First-principles data

## the reaction iPr-dad* → CH3CH(CH3)NCHCNCH(CH3)CH3* + H* on Co/Si-terminated CoSi(100), iPr-dad: 1,4-diisopropyl-1,4-diazabutadiene
harmonic transition-state theory on RPBE//rev-vdW-DF2 results
log10(k1/s⁻¹), forward step, T = 200 °C: 8.7
log10(k1/s⁻¹), forward step, T = 300 °C: 9.6
log10(k1/s⁻¹), forward step, T = 400 °C: 10.2
common logarithm of the rate constant of the back reaction in s⁻¹ per site, at 300 °C and unit coverages: 7.4
log10 of the reaction probability per incident gas molecule at 300 °C: -6.2

## the gas-phase dissociation GaMe3(PH3) → GaMe2(PH3) + CH3
CCSD(T)//ωB97X-D3(BJ) results
remark: not checked against measurements
bond cleavage energy at 0 K: 3.27 eV

## gas-phase dissociative ionisation to a cation made up of loosely bound fragments (SnH₂(C₂H₄) + e⁻ → SnH₂⁺ + C₂H₄ + 2e⁻)
PBE0-D3(BJ)//ωB97X-D3(BJ) results
remark: not checked against measurements
thermochemical threshold at 0 K: 8.39 eV

## a-SiO₂ (4.1 OH/nm²), reaction O-H* + Ru(tmm)(CO)3 → O-Ru(CO)3(tmm·H)* (Ru(tmm)(CO)3 = tricarbonyl(trimethylenemethane)ruthenium) at a full inhibitor layer of butylphosphonic acid (bound by BuPO3H2 + OH* → PC4H10O3* + H2O; 3.4 per nm²), 1.45 nm² slab cell, gas phase at 10 Pa
transition-state theory on ωB97M-V//r2SCAN+rVV10 results
remark: not checked against measurements; a structure isn't fully relaxed; from a constrained structure, not a true saddle; one patch of a glass that a learned potential made; the final products' energy is unknown; the slab has a lower form; with estimated vibrations
log₁₀ of the net reaction rate per surface site (s⁻¹) at 150 °C, side reactions ignored: -33.1
log₁₀ of the net reaction rate per surface site (s⁻¹) at 250 °C, side reactions ignored: -27.1
log₁₀ of the net reaction rate per surface site (s⁻¹) at 350 °C, side reactions ignored: -23.0

## amorphous In-Ga-Zn-O (In:Ga:Zn = 5:1:3), O atom (bonded to 3 In and 1 Ga at 1.85 to 2.34 Å), undefected host, quenched structure no. 1
r²SCAN results
remark: such values missed their lab check; a learned potential made the glass
NQCC C_Q for ¹⁷O: 2.51 MHz
asymmetry ηQ of the quadrupole coupling tensor: 0.44

## MnP-type PtSi(010) with a flat, clean surface, 134 Å² surface cell
LAK + Boltzmann transport results
remark: the same calculation in r2SCAN missed its lab check on pure metals
diffuse scattering fraction 1 - p (0 for specular scattering): 0.319
resistivity size-effect coefficient per surface, Δρ × t, thick-film limit, average over current directions: 9.13 μΩ cm nm
surface-scattering contribution to the resistivity–thickness product per surface, thick-film limit, current along [100]: 11.54 μΩ cm nm
surface-scattering contribution to the resistivity–thickness product per surface, thick-film limit, current along [001]: 6.72 μΩ cm nm
unrelaxed 1 − p, with p the Fuchs specularity parameter (0 for specular reflection): 0.304
surface-scattering contribution to the resistivity–thickness product per surface, thick-film limit, for fully diffuse scattering (p = 0): 28.65 μΩ cm nm

## an O vacancy near the interface of monoclinic HfO2(001) on amorphous SiO2, 4.6 Å into the amorphous SiO2 from interface 2, at a site bonded to 2 Si
HSE06 results
remark: one site in one model
total spin magnetisation in charge state 0: 0.00 μB
minimum silicon–silicon separation across the vacancy in the 0 charge state: 2.37 angstrom

## a-Al₂O₃ (7.2 OH/nm²), HfCl4 adsorbed on a full inhibitor layer of butylphosphonic acid (bound by BuPO3H2 + OH* → PC4H10O3* + H2O; 5.4 per nm²), less one molecule per cell,, 1.11 nm² surface unit cell
rev-vdW-DF2//r2SCAN+rVV10 results
remark: not checked against measurements; it binds more strongly between the inhibitors; one patch of a glass that a learned potential made; the reference layer relaxed to a lower form; the slab has a lower form
molecular adsorption energy (negative if bound): -0.68 eV

## free pair of neutral arsenic and bismuth atoms, lowest state found, referenced to the free atoms
scalar-relativistic PBE0 results
remark: not checked against measurements; lacks spin-orbit coupling, which matters here
interaction energy ΔE_int at 1.8 Å: 4.369 eV
interaction energy ΔE_int at 2 Å: -0.647 eV
interaction energy ΔE_int at 2.2 Å: -2.488 eV

## Si₃₂C₁₆O₄₈H₃₂ model of organosilicate glass (SiCOH) in which one bridge in four is CH₂, reaction Si-C + HCl → Si-Cl + H-C of one molecule with one Si-C bond, pre-reaction complex at one representative 1.84 Å Si–C bond, attacked Si coordinated by 3 O and 1 C, leaving C by 2 H and 2 Si at 105°, 106° and 132° to that bond
r2SCAN+rVV10 results
remark: the glass is a bond-switching model
Bader charge on the attacked Si atom: 3.15 e
q_Bader(leaving C): -1.48 e
Bader charge on the Cl atom of the molecule: -0.34 e
Bader charge q(H) of the transferred atom: 0.34 e

## a-InGaZnO₄ (low density, 5.24 g/cc), In atom (with a share of the trapped electrons; neighbours O at 2.05, 2.16 and 2.30 Å; nearest metal In at 2.76 Å; 2.13 Å from the defect) at an O vacancy (charge 0; the missing O was bonded to 2 In and 2 Zn; nearest metals In at 2.1 Å, In at 2.1 Å, Zn at 2.5 Å, Zn at 2.6 Å and Ga at 3.7 Å)
HSE06 ΔSCF on r2SCAN geometries results
remark: not checked against measurements; a learned potential made the glass; includes a lasting rearrangement of the glass
indium 3d core-level binding energy minus its mean value in the film without defects: 0.50 eV

## the gas-phase dissociation SnCl3(acac)⁺ → SnCl3 + acac⁺ (rearranged), acac: acetylacetonato
ωB97M-V//ωB97X-D3(BJ) results
remark: not checked against measurements
dissociation energy D_0: 2.43 eV

## free pair of neutral silicon and silver atoms, lowest state identified, spin-unrestricted SCF
scalar-relativistic PBE0 results
remark: unlike r2SCAN's
number of unpaired electrons (nα − nβ) at r = 1.5 Å: 1

## interstitial O in amorphous In-Zn oxide (In:Zn = 1:3), at a site where it rests at charge 0 as a peroxide ion, with O bonded to Zn at 1.98 Å, In at 2.18 Å, and O bonded to Zn at 1.94 Å, Zn at 2.08 Å, In at 2.27 Å
r²SCAN results
remark: a learned potential made the glass; not checked against measurements, and a related check on crystals missed; a single hole may be bound too weakly; one site in one model
charge-state transition level (-/2-) under the CBM: 0.61 eV
charge-state transition level (-/2-) referenced to the VBM: 0.36 eV

## gas-phase unimolecular decomposition of the IrI(CO) cation to the IrI cation and neutral CO
ωB97M-V//ωB97X-D3(BJ) results
remark: not checked against measurements
dissociation energy D_0: 2.12 eV

## shorted FeCAP made of (001)-oriented Pca21 Hf₀.₅Zr₀.₅O₂ and (100)-oriented, oxygen-terminated IrO₂ electrodes, 8 cation planes thick, ordered alloy, rutile IrO2 strained to fit the film, abrupt single-domain model, polarization counted from cubic fluorite, polarized from bottom to top, with one O vacancy in the outermost layer at the bottom interface, one per 79 Å², neutral cell, planes counted from the interface that the polarization points away from
r2SCAN+rVV10 results
remark: not checked against measurements; the film became distorted at an interface
DOS(EF) of cation plane 1: 0.050 per eV per cation
DOS(EF) of cation plane 2: 0.0019 per eV per cation
DOS(EF) of cation plane 3: 0.00020 per eV per cation
DOS(EF) of cation plane 4: 1.6e-05 per eV per cation
DOS(EF) of cation plane 5: 1.4e-05 per eV per cation
DOS(EF) of cation plane 6: 0.00016 per eV per cation

## CHNH adsorbate on Ru(10-11)
optB88-vdW//rev-vdW-DF2 results
remark: the same calculation in rev-vdW-DF2 missed its lab check
formation energy referenced to gas-phase CH₄, NH₃ and H₂: 0.15 eV

## oxidation of the Ge–Ge bond in the germanium cluster model GeH(GeH₃)(OH)–GeH₃ by peracetic acid in aqueous solution, reactants plus 3 explicit H2O, etchant conc. 1 M, multistep oxidative route
ωB97M-V/C-PCM//B3LYP-D4 results
remark: this method missed its lab check; probably too high, as this functional overestimates saddles with a long O-O bond
Gibbs energy of the third transition state relative to the separated reactants (Ge-O forms, Ge-Ge breaks and O-O breaks, 25 °C): 115.0 kJ/mol

## clean Si(001) 2×1, reaction Pb (adatom) + Si (top layer) → Pb (top layer) + Si (adatom) (an adatom's exchange into the top layer), surface cell area 2.36 nm²
r2SCAN+rVV10 results
remark: not checked against measurements
reaction energy, E(products) − E(reactants): 0.33 eV

## the gas-phase dissociative ionization e⁻ + GaMe(SH) → GaMe⁺ + SH + 2 e⁻
B2GP-PLYP-D3(BJ)//ωB97X-D3(BJ) results
remark: not checked against measurements
thermochemical threshold at 0 K: 9.81 eV

## an adlayer of C2H5 on Al-terminated γ-TiAl(110), 1.37 nm² cell
rev-vdW-DF2 results
remark: not checked against measurements; the surface itself rearranges; may be far too high, as forms that rebuild the surface were set aside
E_f per adsorbate at 8.8 nm⁻² (average, referenced to CH₄(g) and H₂(g)): 1.56 eV

## amorphous Si₃N₄ with surface densities of 4.3 NH₂ and 4.3 NH per nm², reaction [C5H7O2]* + MoCl5 → Cl* + [C5H7O2]MoCl4 at a full inhibitor layer of acetylacetone (enol) (bound by Hacac + NH2* → C5H7O2* + NH3; 3.4 per nm²), 1.16 nm² surface unit cell
rev-vdW-DF2//r2SCAN+rVV10 results
remark: not checked against measurements; a higher saddle may lie on the way; from a constrained structure, not a true saddle; its edge-sharing tetrahedra may be unusually reactive; one patch of a glass that a learned potential made; the slab has a lower form
energy of the transition state with respect to the separated reactants: 2.62 eV
activation barrier relative to the adsorbed state: 3.96 eV

## aqueous oxidation of the Si-H bond of Si-H on the dimer of a nine-atom cage cut from Si(100) and capped with H (a cluster model of silicon) by HO2⁻, reactants plus 3 explicit H2O, etchant conc. 1 M, multistep oxidative route
ωB97M-V/C-PCM//B3LYP-D4 results
remark: this method missed its lab check
complexation free energy at 25 °C (reactant complex minus separated reactants): 26.0 kJ/mol
G(TS1) − G(separated reactants) for Si–O formation at 25 °C: 26.5 kJ/mol
G_rel of the intermediate (adduct, 25 °C, separated reactants as reference): 7.1 kJ/mol
product-complex free energy at 25 °C, referenced to the free reactants: -412.6 kJ/mol

## C [Fd-3m], Gd on C's site, charge -1, no free-carrier scattering, 1e20 defects/cm³
PBEsol (partly with r2SCAN force constants) + T-matrix and Boltzmann transport results
remark: the same calculation in r2SCAN missed its lab check on dopants that give free carriers; from a small supercell, whose images affect the defect strongly
phonon thermal conductivity kph at 300 K for a Casimir length of 20 nm: 60.0 W/m-K
phonon thermal conductivity kph at 300 K for a Casimir length of 100 nm: 150 W/m-K
phonon thermal conductivity kph at 300 K for a Casimir length of 1000 nm: 265 W/m-K

## RuAl intermetallic [Pm-3m, no. 221], shear plane (110), shear direction [1-11], remaining stresses zero
r²SCAN results
lowest phonon frequency at 14% shear strain (small-supercell wavevectors, translational modes excluded, negative if imaginary): 2.31 THz
lowest phonon frequency at 17.5% shear strain (small-supercell wavevectors, translational modes excluded, negative if imaginary): 1.25 THz

## monoclinic (P21/c) ZrO2 with Sn on 3.12% of the cation sites, stress-free, one quasi-random Zr31SnO64 cell
HSE06 results
tr(ε^S)/3 (static, relative): 19.3
smallest principal static relative permittivity, strain-clamped: 16.1
middle eigenvalue of the static dielectric tensor at fixed strain: 19.9
highest principal component of the static clamped-strain permittivity: 21.7

## bare monoclinic HfO2(-111), Cl atom (in Cl3Hf; bonded to Hf, and to Hf of the surface; one of 2 alike) of the adsorbed product of the step HfCl4 → HfCl3* + Cl*, coverage 0.76 per nm²
r2SCAN+rVV10 results
remark: the product may have lower forms
chlorine–hafnium bond length: 2.53 angstrom
bond length between adsorbate Cl and surface Hf: 2.69 angstrom
height above the topmost non-hydrogen atom of the adsorbate-free surface: 1.6 angstrom

## wurtzite ZnO, oxygen self-interstitial, charge +1, spin 1/2, about C1 symmetry, nucleus: Zn with 4 O at 1.91 to 2.07 Å, 2.07 Å from the atom with the most spin, mean of 2 alike
PBEsol on HSE06 geometries results
⁶⁷Zn electric quadrupole coupling e²qQ/h: 37.0 MHz
net spin within the atom's Voronoi cell: 0.011 electrons

## silicon (100) surface, initially bare with p(2×2) buckled dimers, with 3.4 × 10¹⁴ Cl atoms/cm² adsorbed, surface unit cell of 1.18 nm²
r2SCAN+rVV10 results
remark: from a provisional projection
pre-modification mean ICOHP of the Si-Si back bonds that survive, at surface Si that becomes bonded to 1 added Cl: -5.59 eV
average back-bond ICOHP to Si after surface modification (unbroken bonds, surface Si with 1 added Cl): -5.29 eV

## amorphous In-Ga-Zn-O (In:Ga:Zn = 2:1:1), O atom (bonded to 2 In and 2 Zn; 2.99 Å from the defect) at interstitial H (charge -1; as a hydroxyl; nearest metals In at 2.6 Å, In at 2.7 Å, Zn at 2.8 Å, Ga at 2.8 Å and Zn at 3.2 Å)
r²SCAN results
remark: not checked against measurements; a learned potential made the glass; it may ionize in a larger cell; metals trap two of the electrons, and in HSE06 such forms are almost never as stable as charge +1; without the cell's charged background, about 0.2 eV higher per unit of positive charge; with the core hole its sign may differ
initial-state O 1s core-level binding energy shift relative to the O average in the defect-free film: -0.11 eV
O 1s BE shift (initial state only, same atom, defective minus pristine): 0.06 eV

## H/Ge(100)-(2×1) at one H per dimer atom, reaction Ge-H* + SiH3Cl → Ge-Cl* + SiH4, 1.28 nm² slab cell, gas phase at 10 Pa
transition-state theory on ωB97M-V//r2SCAN+rVV10 results
remark: r2SCAN+rVV10 missed its lab check on sticking probabilities; a lower path may exist
Arrhenius activation energy Ea with the adsorbed state as initial state, T = 250 °C: 1.68 eV
log10 of the rate constant from the adsorbed state in s⁻¹ at 250 °C: -3.5
log10(k_rev/s⁻¹) at 250 °C: -2.1
log10 of the probability of reaction per gas-surface collision at 250 °C: -16.4

## isolated Ir adatom on Co(0001) at an A step (square microfacet)
RPBE results
energy at the lower step edge relative to the terrace: -0.995 eV